Calculated properties

Calculations on an O atom (bonded to C, and to Zn of the surface) of intact adsorbed dicobalt hexacarbonyl tert-butylacetylene on bare a-InGaZnO4 surface (surface coverage 0.86 nm⁻²) with r2SCAN on r2SCAN+rVV10 geometries (remark: one small patch, and a learned potential made the glass) yield a ground-state q_Bader(O) of -1.21 e, a Bader charge on O in the core-hole state, including the charge of the hole of -0.74 e and an adsorbate's uptake of Bader electrons in response to core ionisation (overstates the charge transfer) of 0.10.
With r2SCAN on r2SCAN+rVV10 geometries, we obtain for a surface O atom (bonded to 5 Mg, and to Si of the adsorbate; 0.2 Å above the adsorbate-free surface's top heavy atom) beside intact adsorbed SiH3(NiPr2) on clean (100)-oriented MgO surface (surface coverage 0.71 nm⁻²) a ground-state q_Bader(O) of -1.70 e and a Bader charge on O in the core-hole state, including the charge of the hole of -0.99 e.
With r2SCAN on r2SCAN+rVV10 geometries, we obtain for an O atom (in Cl2HMoO; bonded to Mo) of reacted MoO2Cl2 (split into Cl2HMoO (with H from the slab, on Si) and O (on Si)) on Si(100)-(2×1) with the dangling bond of every dimer atom saturated by one H (surface coverage 0.85 nm⁻²) (remark: other products may be lower) a ground-state q_Bader(O) of -0.75 e.
With r²SCAN, we obtain for the C–N complex (C_O–N_O) in β-Ga2O3 (charge +3, on the O site with 3 Ga at 1.84 to 1.94 Å, atom: O with 1 C at 1.38 Å and 2 Ga at 2.05 Å, 1.4 Å from the defect) an O Bader charge q (ground state) of -1.24 e and a defect-induced change in the Bader charge on oxygen of 0.06 e.
With r²SCAN, we obtain for the Si–vacancy complex (Si_Al–Vac_O) in alpha-Al2O3 (q = +1) an O Bader charge averaged over 3 atoms located 2.9 Å from the center of the defect of -1.67 e, a Bader charge on a single O atom at 3.0 Å from the defect centre of -1.68 e, a Bader charge on a single O atom at 3.2 Å from the defect centre of -1.70 e, a Bader charge on a single Al atom at 3.2 Å from the defect centre of 2.51 e and a Bader charge on a single O atom at 3.4 Å from the defect centre of -1.70 e.
Calculations on an O atom (bonded to 3 W of the surface) of reacted N2O (split into N2 (on W) and O (on W)) on pristine tungsten (110) substrate (surface coverage 0.88 nm⁻²) with r2SCAN on r2SCAN+rVV10 geometries (remark: other products may be lower) yield a ground-state q_Bader(O) of -1.14 e, a Bader charge on O in the core-hole state, including the charge of the hole of -0.77 e and an adsorbate's uptake of Bader electrons in response to core ionisation (overstates the charge transfer) of 0.65.
With r²SCAN, we obtain for As on Si's site next to interstitial O in alpha-quartz SiO2 [P3221] (charge +1, atom: O with 1 O at 1.48 Å and 1 As at 1.73 Å, part of the defect) an O Bader charge q (ground state) of -0.56 e and a defect-induced change in the Bader charge on oxygen of 1.06 e.
With r²SCAN, we obtain for the Ti–H complex (Ti_Hf–H_i) in m-HfO2 (q = +1) a Bader charge on a single O atom at 4.0 Å from the defect centre of -1.29 e and a Bader charge on a single O atom at 5.2 Å from the defect centre of -1.35 e.
With r²SCAN, we obtain for Zr-site La (La_Zr) in m-ZrO2 (q = -1) a Bader charge on a single O atom at 2.2 Å from the defect centre of -1.30 e, a net Bader charge of one oxygen atom located 2.3 Å from the center of the defect, for the lower-valued of 2 kinds of site there of -1.35 e, a Bader charge of one O atom 2.3 Å from the defect center (higher value of the 2 types at that distance) of -1.29 e, a mean net Bader charge of 3 oxygen atoms located 2.4 Å from the center of the defect (algebraically lower of 2 site types there) of -1.35 e, a Bader charge of one O atom 2.4 Å from the defect center (higher value of the 2 types at that distance) of -1.29 e and a Bader charge on a single Zr atom at 3.4 Å from the defect centre of 2.64 e.
With r²SCAN, we obtain for F on O's site in rutile GeO2 [P42/mnm] (charge +1, atom: O with 3 Ge at 1.86 to 1.95 Å and 1 F at 2.40 Å, 2.4 Å from the defect) an O Bader charge q (ground state) of -1.27 e and a defect-induced change in the Bader charge on oxygen of 0.02 e.
With r²SCAN, we obtain for an added O atom (bonded to 6 Ti at 2.02 to 2.11 Å; 2.1 Å into the electrode from the electrode's outer plane) at O on C's site (2.1 Å into the electrode from the electrode's outer plane) in a stack of (001)-oriented monoclinic HfO2 between (001)-oriented Ti3AlC electrodes (remark: one small model of the interface; the stack's own moments are left out) a q_Bader(O) in the ground state of -1.53 e.
With r2SCAN on r2SCAN+rVV10 geometries, we obtain for an O atom (bonded to 2 H, and to Ru of the surface) of intact adsorbed H2O on pristine ruthenium (0001) substrate (surface coverage 0.99 nm⁻²) a ground-state q_Bader(O) of -1.24 e, a Bader charge on O in the core-hole state, including the charge of the hole of -1.30 e and an adsorbate's uptake of Bader electrons in response to core ionisation (overstates the charge transfer) of 0.54.
Calculations on an O atom (in Cl2MoO; bonded to Mo) of the adsorbed product of the step MoO2Cl2 → MoOCl2* + O* on bare Pt(111) (coverage 0.94 per nm²) with r2SCAN on r2SCAN+rVV10 geometries (remark: the program warned about the relaxation's electronic state; the product may have lower forms) yield a ground-state q_Bader(O) of -0.72 e, a Bader charge on O in the core-hole state, including the charge of the hole of -0.54 e and an adsorbate's uptake of Bader electrons in response to core ionisation (overstates the charge transfer) of 0.89.
With r2SCAN on r2SCAN+rVV10 geometries, we obtain for a surface O atom (bonded to 3 Mo, and to Si of the adsorbate; 0.3 Å above the adsorbate-free surface's top heavy atom; one of 2 alike) beside reacted SiH2I2 (split into SiH2 (on O) and 2 × I (on Mo)) on Mo(110)-(2×1)-O (θ = 1/2, 3-fold hollow sites) (surface coverage 0.89 nm⁻²) (remark: other products may be lower) a ground-state q_Bader(O) of -1.44 e and a Bader charge on O in the core-hole state, including the charge of the hole of -0.92 e.
Calculations on one O atom captured by the Sc monovacancy in ScAl [Pm-3m] (O adjacent to 2 Al and 3 Sc) with r²SCAN yield a partial charge on oxygen from Bader analysis of -1.74 e and an O Bader volume of 13.3 Å³.
With r2SCAN on r2SCAN+rVV10 geometries, we obtain for an O atom (in C5H13O2Si; bonded to C and Si; one of 2 alike) of the adsorbed product of the step N-H* + Si(nPr)(OMe)3 → N-Si(nPr)(OMe)2* + MeOH on (0001) surface of β-Si3N4 with NH2 and NH coverages of 6.0 and 6.0 nm⁻² (surface coverage 0.67 nm⁻²) (remark: the product may have lower forms) a ground-state q_Bader(O) of -1.39 e, a Bader charge on O in the core-hole state, including the charge of the hole of -0.78 e, an adsorbate's uptake of Bader electrons in response to core ionisation (overstates the charge transfer) of 0.11 and a CLS_max − CLS_min for O 1s over like atoms (initial state) of 0.27 eV.
Calculations on Hf-site Ge (Ge_Hf) in HfSiO4 [I4_1/amd] (q = -2) with r²SCAN yield an O Bader charge averaged over 4 atoms located 2.2 Å from the center of the defect of -1.49 e, an O Bader charge averaged over 4 atoms located 2.5 Å from the center of the defect of -1.49 e, a Si Bader charge averaged over 2 atoms located 3.0 Å from the center of the defect of 3.22 e, a Hf Bader charge averaged over 4 atoms located 3.6 Å from the center of the defect of 2.73 e and a Bader charge on a single Si atom at 3.7 Å from the defect centre of 3.21 e.
Calculations on an O atom (bonded to H and C, and to Ti of the surface) of intact adsorbed CF3COOH on clean (100)-oriented TiN surface (surface coverage 0.86 nm⁻²) with r2SCAN on r2SCAN+rVV10 geometries (remark: at best metastable, as a reacted form is lower) yield a ground-state q_Bader(O) of -1.15 e, a Bader charge on O in the core-hole state, including the charge of the hole of -0.85 e and an adsorbate's uptake of Bader electrons in response to core ionisation (overstates the charge transfer) of 0.58.
With r2SCAN on r2SCAN+rVV10 geometries, we obtain for an O atom (in C2H5O3Zn; bonded to C and O) of the adsorbed product of the step O-ZnEt* + O3 → O-Zn(OOOEt)* (earlier: ZnEt2 binds at O-H and loses Et as C2H6) on hydroxylated wurtzite ZnO(0001) (5.6 bridging OH/nm²) (surface coverage 0.92 nm⁻²) (remark: the slab has an unscreened polarization field; the product may have lower forms; less sure, as electrons probably drifted into a level that the hole pulls down) a Bader charge on O in the core-hole state, including the charge of the hole of -0.39 e and an adsorbate's uptake of Bader electrons in response to core ionisation (overstates the charge transfer) of 0.19.
With r²SCAN, we obtain for F on O's site next to a vacancy of O in rutile SnO2 [P42/mnm] (charge +1, atom: O with 3 Sn at 2.04 to 2.09 Å, 2.8 Å from the defect) an O Bader charge q (ground state) of -1.27 e and a defect-induced change in the Bader charge on oxygen of 0.02 e.
Calculations on an O atom (bonded to 2 Si at 1.64 to 1.72 Å and 1 W at 2.46 Å; 2.5 Å into the amorphous SiO2 from the electrode's outer plane) in a stack of amorphous SiO2 between W(110) electrodes with 1.8 more O per nm² with r²SCAN (remark: one small model of the interface; the stack has a lower, rebuilt form) yield a q_Bader(O) in the ground state of -1.67 e and an electron gain on the core-hole atom in bands within about 1 eV of the Fermi level of -0.03.
With r²SCAN, we obtain for the C–vacancy complex (C_O–Vac_O) in ordered Hf0.5Zr0.5O2 [Pc] (polar orthorhombic phase, Hf and Zr in alternate (001) planes, charge +2, on the O site with 2 Hf at 2.04 to 2.14 Å and 1 Zr at 2.17 Å and the O site with 2 Zr at 2.03 to 2.16 Å and 1 Hf at 2.13 Å, atom: O with 1 C at 1.57 Å, 1 Hf at 2.13 Å and 2 Zr at 2.14 to 2.21 Å, 1.6 Å from the defect) an O Bader charge q (ground state) of -1.18 e and a defect-induced change in the Bader charge on oxygen of 0.14 e.
Calculations on F on O's site next to Si on In's site in bixbyite In2O3 [Ia-3] (charge +2, on the In site with 6 O at 2.13 to 2.23 Å) with r²SCAN yield a Bader charge on a single O atom at 1.7 Å from the defect centre of -1.49 e, a Bader charge on a single O atom at 1.8 Å from the defect centre of -1.49 e, a Bader charge on a single O atom at 1.9 Å from the defect centre of -1.47 e, a Bader charge on a single In atom at 2.5 Å from the defect centre of 1.96 e, an In Bader charge averaged over 2 atoms located 2.6 Å from the center of the defect of 1.96 e and a Bader charge on a single O atom at 3.1 Å from the defect centre of -1.49 e.
Calculations on an O atom (bonded to 4 Zr at 2.20 to 2.23 Å; 4.4 Å into the monoclinic ZrO2(010) from the electrode's outer plane) in a stack of O-enriched TiN(001)/monoclinic ZrO2(010)/TiN(001) heterostructure (O excess of 5.5 nm⁻²) with r²SCAN (remark: one small model of the interface) yield a q_Bader(O) in the ground state of -1.35 e and an electron gain on the core-hole atom in bands within about 1 eV of the Fermi level of 0.00.